Pt$_6$SeS$_5$Te$_6$ (P31m); r2SCAN (remark: doubtful: it includes the strain energy of another functional's geometry); energy of formation: -0.36 eV per atom
Ti$_2$SSe$_2$Te (P3m1); PBEsol; density of states within about 0.4 eV of the Fermi level: 0.628 states/eV per atom
ordered Hf$_{0.75}$Zr$_{0.25}$N (Imm2); SevenNet-0 (machine-learned potential); bulk modulus: 266 GPa
Cd4Te3Se (P-43m), neutral Cd vacancy, 32-atom cell; PBEsol; computed widest gap near the Fermi level: 0.625 eV; computed gap between filled and empty levels: 0.000 eV
Ti$_2$LiO$_4$(0 1 0) slab (Imm2), film thickness 6.0 Å; r²SCAN+D3(BJ) (remark: doubtful: it includes the strain energy of another functional's geometry); surface energy: 1.18 J/m²
alpha-CaH$_2$; PBEsol; computed smallest direct gap: 3.565 eV
Ru$_2$YSi$_2$ (I4/mmm), Hf on the Y site, substituted fraction x = 1/5; PBEsol; density of states within about 0.4 eV of the Fermi level: 0.496 states/eV per atom
Au, (311) thin film, about 9 Å thick, with aluminum in place of the outermost gold; PBE; density of states within about 0.2 eV of the Fermi level: 0.370 states/eV per atom
AlBr$_3$ (C2/m), nanosheet, 2-layer slab; PBE+D3(BJ); electron affinity: 3.13 eV
SnTiZr$_2$Pb$_4$O$_{12}$ (I4mm); LDA; energy of formation: -2.55 eV per atom
InTe (P-6m2), neutral Cu interstitial, 32-atom cell, Te-rich; rev-vdW-DF2 (remark: doubtful); defect formation energy: 1.18 eV
HfO$_2$, (001) thin film, about 8 Å thick, with zirconium in place of the outermost hafnium; PBE; electron affinity: 2.11 eV